crystal & symmetry & case & method & result \\
\hline
Au4Pd4Sc & I4/mmm & (110) facet & r²SCAN & surface energy σ 1.2 J m⁻² \\
Ge2InPd7 & I4/mmm & - & r²SCAN & mean atomic volume 16 A^3/atom \\
Pb27CrSn8Te36 & Amm2 & - & r²SCAN+rVV10 & shear modulus μ 25 GPa; elastic modulus 61 GPa \\
GeSiTe3 & P21/c & neutral vacancy on the Te sublattice, Te-rich chemical potentials & r²SCAN & defect formation enthalpy ΔHf 1.2 eV \\